DFT results

We ran HSE06-D3(BJ)//r²SCAN+rVV10 with a ωB97M-V cluster correction on the etch step (*Ge)2(*GeF)SiF + HF(g) → (*Ge)(*GeF)SiF2 + *GeH (HF breaking the Si-Ge back bond; Ge in place of three of the site's Si neighbours) on (100) silicon with a 2×1 dimer reconstruction and every dimer atom singly F-terminated (supercell cross-section 1.18 nm²) (remark: not checked against measurements) and found that its adsorption energy before reaction (negative if bound) is -0.34 eV and its reaction energy (from the separated reactants to the product) is -0.64 eV.